Calculated properties

r2SCAN predicts that low-density amorphous InGaZnO4 (4.75 g/cm³) with an O vacancy (168-atom model no. 6) (remark: a learned potential made the glass; not checked against measurements) has a long-range diffusion barrier relative to the most stable site, q = +2 of 1.66 eV.